Simulation summary

tetragonal CuGaS$_2$(110) deposited on orthorhombic Ca$_2$Ge(011) was studied in r2SCAN+rVV10, where its work of interfacial separation equals 1.37 J/m^2, its shortest distance across the interface equals 2.39 Å and its interface dipole potential equals 1.86 eV.